| Compound | Case | Functional | Remark | FM slab spin moment difference, coated minus uncoated [μB per molecule] |
|---|---|---|---|---|
| clean nickel (111) surface | ordered monolayer of the carboxylic acid C9H18O2 (R-COOH → RCOO* + ½ H2, R = octyl), 5.5 molecules per nm², 2 per cell | BEEF-vdW on rev-vdW-DF2 geometries | not checked against measurements; uncertain by about 0.2 μB | 0.2 |